DFT results

When Zr$_{3}$Sn (space group Pmmn) is calculated with r²SCAN, the formation energy per atom is -0.38 eV per atom.
We ran r²SCAN on Ba$_{3}$NiZn$_{3}$ (space group C2/m) and found that its ⟨q$_{Bader}$⟩(Ba) is 1.02 e, its ⟨q$_{Bader}$⟩(Ni) is -0.79 e and its ⟨q$_{Bader}$⟩(Zn) is -0.76 e.
We ran r²SCAN+U on SrMoO3 (space group P-1) and found that its maximum integrated spin magnetization within an atomic sphere is 1.03 μB.
We ran r²SCAN on LaCu$_{2}$Ga$_{2}$ (space group I4/mmm) and found that its volume-specific absorption cross-section σ$_{abs}$/V of a small sphere in H₂O (400–700 nm) is 22 μm²/μm³ and its volume-specific absorption cross-section σ$_{abs}$/V of a small sphere in H₂O (700–1350 nm) is 4.9 μm²/μm³.
When BaHgGa$_{2}$Cl$_{8}$ (space group R-3) is calculated with r²SCAN+rVV10, the formation energy per atom is -1.64 eV per atom.
When Mn$_{4}$SiO$_{7}$ (space group P6$_{3}$) is calculated with r²SCAN+U, the shortest Si–O bond length is 1.63 Å and the shortest Mn–O bond length is 1.92 Å.
We ran r²SCAN on CsCuTc2O8 (space group P-3) and found that its shortest Tc–O bond length is 1.72 Å, its shortest Cu–O bond length is 2.07 Å and its shortest Cs–O bond length is 3.20 Å.
When Eu$_{4}$PdPt$_{3}$ (space group Pmm2) is calculated with r²SCAN, the Pd-site V$_{zz}$ is 6.50 ×10²¹ V/m², the electric field gradient asymmetry η at the palladium nucleus is 0.20, the size of the Pd NMR quadrupolar coupling C$_{Q}$ is 104 MHz and the highest NQR transition frequency for Pd is 30.9 MHz.
When K$_{3}$ZrIr$_{2}$O$_{9}$ (space group P6$_{3}$/mmc) is calculated with HSE06, the calculated smallest direct band-gap energy E$_{g}$,dir is 0.57 eV.
When Hf$_{4}$Al$_{2}$CN (space group P-3m1) is calculated with r²SCAN, the bulk elastic modulus is 154 GPa.
We ran r²SCAN on SrNiSi$_{3}$ (space group I4mm) and found that its ⟨q$_{Bader}$⟩(Sr) is 1.33 e, its ⟨q$_{Bader}$⟩(Ni) is -0.73 e and its ⟨q$_{Bader}$⟩(Si) is -0.20 e.
We ran r²SCAN+U on K2NaUCl6 (space group P21/c) and found that its K 3p orbital occupancy per atom is 6.0, its centre of gravity of the occupied K 3p states with respect to the top of the valence band is -14.30 eV, its U 6d orbital occupancy per atom is 1.7, its U 5f orbital occupancy per atom is 3.2, its centre of gravity of the occupied U 5f states with respect to the top of the valence band is -0.09 eV and its Cl 3p orbital occupancy per atom is 5.6.